With HSE06, we obtain for YLuSi2 (Amm2) a calculated VBM–CBM gap of 0.00 eV. Calculations on ZnGaAlS4 (I-4, no. 82) with HSE06@PBE yield a calculated VBM–CBM gap of 4.01 eV. Calculations on SrMgNi2Si2 (P-3m1, no. 164) with HSE06 yield a calculated VBM–CBM gap of 0.00 eV. With HSE06, we obtain for Sc2Cu2Al2InSn (Cmmm, no. 65) (+2.25% biaxial strain in the (100) plane) a calculated VBM–CBM gap of 0.00 eV. With WC, we obtain for CoPtO3 (Cmmm, no. 65) a calculated VBM–CBM gap of 0.00 eV. With GFN1-xTB (tight binding), we obtain for AlB4N3P2 (Fmm2, no. 42) a calculated VBM–CBM gap of 0.49 eV. Calculations on C6Cl4F8N2O6 (P-1, no. 2) with PBE0-1/3+SOC yield a calculated VBM–CBM gap of 6.95 eV. With LDA, we obtain for CdPd2Ag (Fm-3m, no. 225) a calculated VBM–CBM gap of 0.00 eV.